## Cs2LiGaH5F [No. 8]
PET-MAD-S 1.6 (machine-learned potential) results
remark: doubtful: the cell and its end members may not have kept one structure
alloy formation enthalpy from the P-3m1 parent compounds Cs2LiGaF6 and Cs2LiGaH6: -25.18 meV atom⁻¹